Crystal  Symmetry  Theory  Formation energy [eV per atom]
CsS2  I4/mmm  DFT-PBEsol  -0.58